Calculated properties

melt-quenched amorphous InGaZnO4 (quench rate 3 K/ps), O atom (bonded to 1 In, 1 Ga and 2 Zn; 3.10 Å from the defect) at an O vacancy holding one H (charge -1; as H on metal; the missing O was bonded to 2 In, 1 Ga and 1 Zn; nearest metals Zn at 1.7 Å, Ga at 1.7 Å, In at 2.0 Å, In at 2.3 Å and Zn at 3.2 Å) by HSE06 on r²SCAN geometries (remark: such values missed their lab check; a learned potential made the glass; it may ionize in a larger cell; metals trap two of the electrons, and in HSE06 such forms are almost never as stable as charge +1) -> quadrupole coupling C_Q of ¹⁷O 3.26 MHz
a-InGaZnO (In:Ga:Zn = 2:1:1), O atom (bonded to 3 In and 1 Ga at 1.87 to 2.53 Å), no defects, quench #2 by r2SCAN (remark: such values missed their lab check; a learned potential made the glass) -> quadrupole coupling C_Q of ¹⁷O 2.51 MHz, field-gradient asymmetry η 0.84
a-InGaZnO (In:Ga:Zn = 2:2:1), O atom (bonded to 1 In, 1 Ga and 1 Zn at 1.86 to 2.14 Å), no defects, quench #2 by r2SCAN (remark: such values missed their lab check; a learned potential made the glass) -> quadrupole coupling C_Q of ¹⁷O 4.63 MHz, field-gradient asymmetry η 0.89
amorphous In-Ga-Zn oxide (In:Ga:Zn = 1:3:2), O atom (bonded to 1 In, 1 Ga and 1 Zn at 1.83 to 2.04 Å), defect-free, quenched sample 5 by r²SCAN with semicore states (remark: such values missed their lab check; a learned potential made the glass) -> quadrupole coupling C_Q of ¹⁷O -4.60 MHz
Ga2O3 in the amorphous phase, O atom (bonded to 3 Ga; 3.15 Å from the defect) at an O vacancy holding two H (charge 0; as two H on metals; the missing O was bonded to 3 Ga; nearest metals Ga at 1.7 Å, Ga at 1.9 Å, Ga at 2.1 Å, Ga at 2.9 Å and Ga at 3.2 Å) by LAK on r²SCAN geometries (remark: such values missed their lab check; a learned potential made the glass) -> quadrupole coupling C_Q of ¹⁷O 5.96 MHz
a-InGaZnO (In:Ga:Zn = 1:1:2), O atom (bonded to 1 In, 1 Ga and 1 Zn; 3.56 Å from the defect) at interstitial H (charge -1; as a hydroxyl; nearest metals In at 2.5 Å, In at 2.6 Å, Zn at 2.6 Å, Zn at 2.8 Å and In at 2.9 Å) by HSE06 on r²SCAN geometries (remark: such values missed their lab check; a learned potential made the glass; metals trap two of the electrons, and in HSE06 such forms are almost never as stable as charge +1) -> quadrupole coupling C_Q of ¹⁷O 4.92 MHz